r²SCAN run on tetragonal Nb2RhAu [P4/mmm, no. 123] finished: average net Bader charge per Nb atom = 0.99 e, average net Bader charge per Rh atom = -1.03 e, average net Bader charge per Au atom = -0.94 e
r²SCAN+U run on cubic Sr4NiRh3O12 [Im-3m, no. 229] finished: average net Bader charge per Sr atom = 1.65 e, average net Bader charge per Ni atom = 1.42 e, average net Bader charge per Rh atom = 1.78 e, average net Bader charge per O atom = -1.11 e
r²SCAN run on trigonal RbPtIrO6 [P312, no. 149] finished: average net Bader charge per Rb atom = 0.92 e, average net Bader charge per Pt atom = 1.82 e, average net Bader charge per Ir atom = 2.24 e, average net Bader charge per O atom = -0.83 e
r²SCAN+rVV10 run on monoclinic Sr2Ca3LaTe6 [C2/m, no. 12] finished: average net Bader charge per Sr atom = 1.45 e, average net Bader charge per Ca atom = 1.46 e, average net Bader charge per La atom = 1.61 e, average net Bader charge per Te atom = -1.48 e
r²SCAN run on orthorhombic CoNb2S4 [Pnnm, no. 58] finished: average net Bader charge per Co atom = 0.85 e, average net Bader charge per Nb atom = 1.55 e, average net Bader charge per S atom = -0.99 e
r²SCAN run on tetragonal HfTcSn [I4/mmm, no. 139] finished: average net Bader charge per Hf atom = 1.48 e, average net Bader charge per Tc atom = -0.83 e, average net Bader charge per Sn atom = -0.65 e
r²SCAN run on orthorhombic TiFePd4 [Cmmm, no. 65] finished: average net Bader charge per Ti atom = 1.53 e, average net Bader charge per Fe atom = 0.41 e, average net Bader charge per Pd atom = -0.49 e
r²SCAN run on monoclinic Rh2IrAl8 [Cm, no. 8] finished: average net Bader charge per Rh atom = -4.00 e, average net Bader charge per Ir atom = -4.67 e, average net Bader charge per Al atom = 1.59 e
r²SCAN run on TlLaW2O8 [C2/m] finished: average net Bader charge per Tl atom = 0.83 e, average net Bader charge per La atom = 2.31 e, average net Bader charge per W atom = 3.06 e, average net Bader charge per O atom = -1.16 e
r²SCAN run on rhombohedral AgCrS2 [R3m, no. 160] finished: average net Bader charge per Ag atom = 0.44 e, average net Bader charge per Cr atom = 1.41 e, average net Bader charge per S atom = -0.92 e
r²SCAN run on monoclinic In3Ga7Sn2 [P2/m, no. 10] finished: average net Bader charge per In atom = 0.21 e, average net Bader charge per Ga atom = -0.09 e, average net Bader charge per Sn atom = -0.01 e
r²SCAN run on monoclinic Sr2CeCu2Se5 [C2/m, no. 12] finished: average net Bader charge per Sr atom = 1.54 e, average net Bader charge per Ce atom = 1.80 e, average net Bader charge per Cu atom = 0.36 e, average net Bader charge per Se atom = -1.12 e
r²SCAN+U+rVV10 run on monoclinic Rb2KCrBr6 [P2_1/c, no. 14] finished: average net Bader charge per Rb atom = 0.86 e, average net Bader charge per K atom = 0.83 e, average net Bader charge per Cr atom = 1.52 e, average net Bader charge per Br atom = -0.68 e
r²SCAN run on tetragonal Ti5NbBi2 [P-4m2, no. 115] finished: average net Bader charge per Ti atom = 0.68 e, average net Bader charge per Nb atom = -0.40 e, average net Bader charge per Bi atom = -1.49 e
r²SCAN run on orthorhombic Th4Sb3N4 [Amm2, no. 38] finished: average net Bader charge per Th atom = 2.33 e, average net Bader charge per Sb atom = -0.78 e, average net Bader charge per N atom = -1.74 e
r²SCAN run on tetragonal Pd12Ag3Ge [P4/mmm, no. 123] finished: average net Bader charge per Pd atom = -0.08 e, average net Bader charge per Ag atom = 0.16 e, average net Bader charge per Ge atom = 0.53 e
r²SCAN+U run on CrP4O11 [P21/c] finished: average net Bader charge per Cr atom = 1.61 e, average net Bader charge per P atom = 3.88 e, average net Bader charge per O atom = -1.56 e
r²SCAN+U run on triclinic V4(P4O13)(PO4)(P2O7) [P-1, no. 2] finished: average net Bader charge per V atom = 2.14 e, average net Bader charge per P atom = 3.90 e, average net Bader charge per O atom = -1.49 e
r²SCAN run on CsAuSiH6 [P1] finished: average net Bader charge per Cs atom = 0.85 e, average net Bader charge per Au atom = -0.20 e, average net Bader charge per Si atom = 2.76 e, average net Bader charge per H atom = -0.57 e
r²SCAN run on rhombohedral Na4ScNp3S8 [R-3m, no. 166] finished: average net Bader charge per Na atom = 0.87 e, average net Bader charge per Sc atom = 1.88 e, average net Bader charge per Np atom = 1.87 e, average net Bader charge per S atom = -1.37 e
r²SCAN run on Ti5H6 [Immm] finished: average net Bader charge per Ti atom = 0.99 e, average net Bader charge per H atom = -0.82 e
r²SCAN run on orthorhombic HfTi2N3 [Immm, no. 71] finished: average net Bader charge per Hf atom = 2.16 e, average net Bader charge per Ti atom = 1.78 e, average net Bader charge per N atom = -1.91 e
r²SCAN run on orthorhombic EuAuAl [Pnma, no. 62] finished: average net Bader charge per Eu atom = 1.28 e, average net Bader charge per Au atom = -2.35 e, average net Bader charge per Al atom = 1.06 e
r²SCAN run on rhombohedral YHf2Ni9 [R-3m, no. 166] finished: average net Bader charge per Y atom = 1.67 e, average net Bader charge per Hf atom = 1.54 e, average net Bader charge per Ni atom = -0.53 e
r²SCAN run on orthorhombic Rh2CuZn3 [Cmmm, no. 65] finished: average net Bader charge per Rh atom = -0.57 e, average net Bader charge per Cu atom = -0.01 e, average net Bader charge per Zn atom = 0.38 e
r²SCAN+rVV10 run on orthorhombic Rb3PtO2 [Pnnm, no. 58] finished: average net Bader charge per Rb atom = 0.79 e, average net Bader charge per Pt atom = -0.02 e, average net Bader charge per O atom = -1.18 e
r²SCAN+rVV10 run on C6H6Cl2FeN2S2 [C2/c] finished: average net Bader charge per Fe atom = 1.39 e, average net Bader charge per C atom = 0.20 e, average net Bader charge per N atom = -1.32 e, average net Bader charge per H atom = 0.13 e, average net Bader charge per S atom = 0.36 e, average net Bader charge per Cl atom = -0.71 e
r²SCAN+U run on Mn3SnO8 [P2] finished: average net Bader charge per Mn atom = 2.05 e, average net Bader charge per Sn atom = 2.63 e, average net Bader charge per O atom = -1.10 e
r²SCAN run on LaNiPdSnAs [P4/nmm] finished: average net Bader charge per La atom = 1.57 e, average net Bader charge per Ni atom = -0.22 e, average net Bader charge per Pd atom = -0.73 e, average net Bader charge per Sn atom = -0.01 e, average net Bader charge per As atom = -0.61 e
r²SCAN run on tetragonal LaPd2Si2 [P4/nmm, no. 129] finished: average net Bader charge per La atom = 1.59 e, average net Bader charge per Pd atom = -0.98 e, average net Bader charge per Si atom = 0.18 e
r²SCAN run on orthorhombic La3Cu4Ga4 [Immm, no. 71] finished: average net Bader charge per La atom = 1.49 e, average net Bader charge per Cu atom = -0.69 e, average net Bader charge per Ga atom = -0.43 e
r²SCAN+rVV10 run on monoclinic Rb3PrTm2Se6 [C2/m, no. 12] finished: average net Bader charge per Rb atom = 0.79 e, average net Bader charge per Pr atom = 1.90 e, average net Bader charge per Tm atom = 1.92 e, average net Bader charge per Se atom = -1.35 e